Computed values

Task: estimate the PBEsol, harmonic result for RbLa2CuTeS3 (Cmcm, No. 63) (element: Rb).
Answer: root-mean-square displacement of Rb along one axis at 298 K by PBEsol 0.162 Å